vdW-DF-C09 run on Co4Pt4Ni (space group #139), (110) slab, d_slab = 11.2 Å finished: net magnetic moment = 1.07 μB per atom
PBEsol run on BaCa2Mg2In2 (space group R-3m), (11-20) surface, 7.6 Å film finished: surface energy = 0.71 J/m²
r²SCAN+rVV10 run on TiZn6 (space group #166), (0001) slab, d_slab = 20.7 Å finished: density of states within about 0.2 eV of the Fermi level = 0.446 states/eV per atom
rSCAN run on SrBi2O6 (space group P-31m) finished: calculated widest gap near the Fermi level = 1.647 eV, calculated gap between filled and empty levels = 1.647 eV [lab value: optical gap 2.0 eV (diffuse reflectance)]